Calculated properties

crystal, system, functional, remark, result
"Si-doped GaAs (F-43m, 6.25% of Ga sites substituted, 1.4×10²¹ cm⁻³)", "periodic array of neutral dopants, at the undoped r2SCAN lattice, no spin-orbit coupling", TASK on r2SCAN geometries, not checked against measurements; the sampled k-points may miss some valleys, height of the Fermi level above the conduction band bottom 0.779 eV
ZnO (P63mc) with Zr on 6.25% of the Zn sites (2.6×10²¹ cm⁻³), "periodic array of neutral dopants, at the undoped r2SCAN lattice, no spin-orbit coupling", LAK on r2SCAN geometries, not checked against measurements, height of the Fermi level above the conduction band bottom 2.245 eV
chlorine-doped SnO₂ (space group P42/mnm) with 2.08% of the oxygen substituted (1.1×10²¹ dopant atoms/cm³), "periodic array of neutral dopants, at the undoped r2SCAN lattice, site symmetry mm2, no spin-orbit coupling", LAK on r2SCAN geometries, "not checked against measurements; another form is close in energy, and other methods may prefer it", Fermi energy measured from the bottom of the conduction band in the dopant-free host with as many added electrons and a uniform neutralizing background 1.253 eV
InGaZnO4 (R3m) with Si on 6.25% of the Ga sites (7.7×10²⁰ cm⁻³), "crystal with Ga and Zn in separate layers, periodic array of neutral dopants, at the undoped r2SCAN lattice, no spin-orbit coupling", LAK on r2SCAN geometries, not checked against measurements, Fermi energy measured from the bottom of the conduction band in the dopant-free host with as many added electrons and a uniform neutralizing background 0.973 eV
"Al-doped InGaZnO₄ (R3m, 25% of Zn sites substituted, 3.1×10²¹ cm⁻³)", "crystal with Ga and Zn in separate layers, periodic array of neutral dopants, at the undoped r2SCAN lattice, no spin-orbit coupling", LAK on r2SCAN geometries, not checked against measurements, rigid-band E_F − E_CBM of the pure host at equal electron concentration 1.952 eV; g(E_F) of the undoped host in the rigid-band model at equal electron concentration 3.4e+21 per eV per cm³
R3m InGaZnO₄ with Sn substituted for 4% of the In atoms (4.9×10²⁰ cm⁻³), "crystal with Ga and Zn in separate layers, periodic array of neutral dopants, at the undoped r2SCAN lattice, no spin-orbit coupling", LAK on r2SCAN geometries, not checked against measurements, rigid-band E_F − E_CBM of the pure host at equal electron concentration 0.762 eV; g(E_F) of the undoped host in the rigid-band model at equal electron concentration 1.2e+21 per eV per cm³
3C-SiC (F-43m) with N on 3.12% of the C sites (1.5×10²¹ cm⁻³), "periodic array of neutral dopants, at the undoped r2SCAN lattice, no spin-orbit coupling", TASK on r2SCAN geometries, not checked against measurements, rigid-band E_F − E_CBM of the pure host at equal electron concentration 0.688 eV; g(E_F) of the undoped host in the rigid-band model at equal electron concentration 3.7e+21 per eV per cm³
3C polytype of SiC (F-43m) with bismuth substituting for 6.25% of the carbon at a dopant density of 3.0×10²¹ cm⁻³, "periodic array of neutral dopants, at the undoped r2SCAN lattice, no spin-orbit coupling", LAK on r2SCAN geometries, not checked against measurements, rigid-band E_F − E_CBM of the pure host at equal electron concentration 0.940 eV; g(E_F) of the undoped host in the rigid-band model at equal electron concentration 5.6e+21 per eV per cm³
"Bi-doped SiGe (F-43m, 6.25% of Ge sites substituted, 1.5×10²¹ cm⁻³)", "ordered alloy, periodic array of neutral dopants, at the undoped r2SCAN lattice, no spin-orbit coupling", r²SCAN, not checked against measurements, rigid-band E_F − E_CBM of the pure host at equal electron concentration 0.359 eV; g(E_F) of the undoped host in the rigid-band model at equal electron concentration 6.9e+21 per eV per cm³
R3m InGaZnO₄ with Zr substituted for 6.25% of the Zn atoms (7.7×10²⁰ cm⁻³), "crystal with Ga and Zn in separate layers, periodic array of neutral dopants, at the undoped r2SCAN lattice, no spin-orbit coupling", TASK on r2SCAN geometries, not checked against measurements, Fermi energy measured from the bottom of the conduction band in the dopant-free host with as many added electrons and a uniform neutralizing background 1.341 eV
R3m InGaZnO₄ with Ti substituted for 6.25% of the Ga atoms (7.7×10²⁰ cm⁻³), "crystal with Ga and Zn in separate layers, periodic array of neutral dopants, at the undoped r2SCAN lattice, no spin-orbit coupling", LAK on r2SCAN geometries, not checked against measurements, Fermi energy measured from the bottom of the conduction band in the dopant-free host with as many added electrons and a uniform neutralizing background 0.973 eV
"Si₃Ge:Te (P-4m2, 12.5% of Ge sites, [Te] = 1.5×10²¹ cm⁻³)", "ordered alloy, periodic array of neutral dopants, at the undoped r2SCAN lattice, no spin-orbit coupling", TASK on r2SCAN geometries, not checked against measurements, rigid-band E_F − E_CBM of the pure host at equal electron concentration 0.806 eV; g(E_F) of the undoped host in the rigid-band model at equal electron concentration 9.1e+21 per eV per cm³
ZnO (P63mc) with La on 2.78% of the Zn sites (1.2×10²¹ cm⁻³), "periodic array of neutral dopants, at the undoped r2SCAN lattice, no spin-orbit coupling", LAK on r2SCAN geometries, not checked against measurements, Fermi energy measured from the bottom of the conduction band in the dopant-free host with as many added electrons and a uniform neutralizing background 1.185 eV
4H-SiC (P63mc) with P on 2.78% of the C sites (1.3×10²¹ cm⁻³), "periodic array of neutral dopants, site beside 4 Si (hexagonal), at the undoped r2SCAN lattice, site symmetry 3m, no spin-orbit coupling", HSE06 on r2SCAN geometries, "not checked against measurements; another form is close in energy, and other methods may prefer it", Fermi energy measured from the bottom of the conduction band in the dopant-free host with as many added electrons and a uniform neutralizing background 0.384 eV
bromine-doped SnO₂ (space group P42/mnm) with 3.12% of the oxygen substituted (1.7×10²¹ dopant atoms/cm³), "periodic array of neutral dopants, at the undoped r2SCAN lattice, site symmetry m, no spin-orbit coupling", HSE06 on r2SCAN geometries, "not checked against measurements; another form is close in energy, and other methods may prefer it", height of the Fermi level above the conduction band bottom 1.626 eV
InAs (F-43m) with S on 1.56% of the As sites (2.8×10²⁰ cm⁻³), "periodic array of neutral dopants, at the undoped r2SCAN+rVV10 lattice, no spin-orbit coupling", r²SCAN, not checked against measurements, rigid-band E_F − E_CBM of the pure host at equal electron concentration 1.201 eV; g(E_F) of the undoped host in the rigid-band model at equal electron concentration 1.8e+21 per eV per cm³
In2O3 (Ia-3) with F on 2.08% of the O sites (9.5×10²⁰ cm⁻³), "periodic array of neutral dopants, at the undoped r2SCAN lattice, no spin-orbit coupling", LAK on r2SCAN geometries, not checked against measurements, height of the Fermi level above the conduction band bottom 1.163 eV
"Hf-substituted β-Ga₂O₃ (C2/m, Hf on Ga sites, Hf/(Hf+Ga) = 4.17 at.%, 1.6×10²¹ cm⁻³)", "periodic array of neutral dopants, site beside 6 O, at the undoped r2SCAN lattice, site symmetry m, no spin-orbit coupling", HSE06 on r2SCAN geometries, not checked against measurements, Fermi energy measured from the bottom of the conduction band in the dopant-free host with as many added electrons and a uniform neutralizing background 1.434 eV
"Hf-doped InGaZnO₄ (R3m, 11.1% of Zn sites substituted, 1.4×10²¹ cm⁻³)", "crystal with Ga and Zn in separate layers, periodic array of neutral dopants, at the undoped r2SCAN lattice, no spin-orbit coupling", TASK on r2SCAN geometries, not checked against measurements, Fermi energy measured from the bottom of the conduction band in the dopant-free host with as many added electrons and a uniform neutralizing background 1.814 eV
SiGe (F-43m) with Bi on 3.12% of the Ge sites (7.3×10²⁰ cm⁻³), "ordered alloy, periodic array of neutral dopants, at the undoped r2SCAN lattice, no spin-orbit coupling", TASK on r2SCAN geometries, not checked against measurements, height of the Fermi level above the conduction band bottom 0.210 eV
Ge (Fd-3m) with Bi on 1.56% of the Ge sites (6.8×10²⁰ cm⁻³), "periodic array of neutral dopants, at the undoped r2SCAN lattice, no spin-orbit coupling, conduction band edge taken at L", HSE06 on r2SCAN geometries, not checked against measurements; the sampled k-points may miss some valleys, Fermi energy measured from the bottom of the conduction band in the dopant-free host with as many added electrons and a uniform neutralizing background 0.406 eV
4H-SiC (P63mc) at a substitutional P doping level of 7.6×10²⁰/cm³ (1.56% of Si lattice sites), "periodic array of neutral dopants, site beside 4 C (quasi-cubic), at the undoped r2SCAN lattice, site symmetry 3m, no spin-orbit coupling", TASK on r2SCAN geometries, "not checked against measurements; another form is close in energy, and other methods may prefer it", rigid-band E_F − E_CBM of the pure host at equal electron concentration 0.336 eV; g(E_F) of the undoped host in the rigid-band model at equal electron concentration 5.2e+21 per eV per cm³
"Si-doped GaAs (F-43m, 6.9×10²⁰ cm⁻³, 3.12% of Ga sites substituted)", "periodic array of neutral dopants, at the undoped r2SCAN lattice, no spin-orbit coupling", r²SCAN, not checked against measurements, rigid-band E_F − E_CBM of the pure host at equal electron concentration 0.747 eV; g(E_F) of the undoped host in the rigid-band model at equal electron concentration 3.3e+21 per eV per cm³
InGaZnO4 (R3m) with Lu on 25% of the Zn sites (3.1×10²¹ cm⁻³), "crystal with Ga and Zn in separate layers, periodic array of neutral dopants, at the undoped r2SCAN lattice, no spin-orbit coupling", TASK on r2SCAN geometries, not checked against measurements, rigid-band E_F − E_CBM of the pure host at equal electron concentration 1.899 eV; g(E_F) of the undoped host in the rigid-band model at equal electron concentration 3.3e+21 per eV per cm³
"ZnO:Sb (P63mc, [Sb] = 1.2×10²¹ cm⁻³, 2.78% of Zn sites)", "periodic array of neutral dopants, at the undoped r2SCAN lattice, site symmetry 3m, no spin-orbit coupling", LAK on r2SCAN geometries, "not checked against measurements; another form is close in energy, and other methods may prefer it", height of the Fermi level above the conduction band bottom 0.796 eV
ZnO (space group P6_3mc) doped with 5.9×10²⁰ cm⁻³ of Zr replacing 1.39% of the Zn atoms, "periodic array of neutral dopants, at the undoped r2SCAN lattice, no spin-orbit coupling", TASK on r2SCAN geometries, not checked against measurements, rigid-band E_F − E_CBM of the pure host at equal electron concentration 1.139 eV; g(E_F) of the undoped host in the rigid-band model at equal electron concentration 2e+21 per eV per cm³
In₂O₃ (Ia-3) at a substitutional F doping level of 1.9×10²¹/cm³ (4.17% of O positions), "periodic array of neutral dopants, at the undoped r2SCAN lattice, no spin-orbit coupling", HSE06 on r2SCAN geometries, not checked against measurements, rigid-band E_F − E_CBM of the pure host at equal electron concentration 1.708 eV; g(E_F) of the undoped host in the rigid-band model at equal electron concentration 2.3e+21 per eV per cm³
R3m InGaZnO₄ with Sb substituted for 6.25% of the Zn atoms (7.7×10²⁰ cm⁻³), "crystal with Ga and Zn in separate layers, periodic array of neutral dopants, at the undoped r2SCAN lattice, site symmetry m, no spin-orbit coupling", LAK on r2SCAN geometries, not checked against measurements, rigid-band E_F − E_CBM of the pure host at equal electron concentration 0.971 eV; g(E_F) of the undoped host in the rigid-band model at equal electron concentration 1.5e+21 per eV per cm³
ZnO (P63mc) with Ti on 2.08% of the Zn sites (8.8×10²⁰ cm⁻³), "periodic array of neutral dopants, at the undoped r2SCAN lattice, no spin-orbit coupling", TASK on r2SCAN geometries, not checked against measurements; the Fermi level is uncertain, height of the Fermi level above the conduction band bottom 1.366 eV
"GaN:S (P63mc, [S] = 1.2×10²¹ cm⁻³, 2.78% of N sites)", "periodic array of neutral dopants, at the undoped r2SCAN lattice, no spin-orbit coupling", TASK on r2SCAN geometries, not checked against measurements, rigid-band E_F − E_CBM of the pure host at equal electron concentration 1.325 eV; g(E_F) of the undoped host in the rigid-band model at equal electron concentration 2e+21 per eV per cm³
3C polytype of SiC (F-43m) with bismuth substituting for 3.12% of the silicon at a dopant density of 1.5×10²¹ cm⁻³, "periodic array of neutral dopants, at the undoped r2SCAN lattice, no spin-orbit coupling", HSE06 on r2SCAN geometries, not checked against measurements, height of the Fermi level above the conduction band bottom 0.644 eV
c-Ge (Fd-3m) containing 1.4×10²¹ Sb atoms per cm³ on lattice sites (3.12 at.%), "periodic array of neutral dopants, at the undoped r2SCAN lattice, no spin-orbit coupling, conduction band edge taken at L", r²SCAN, not checked against measurements; the sampled k-points may miss some valleys, height of the Fermi level above the conduction band bottom 0.505 eV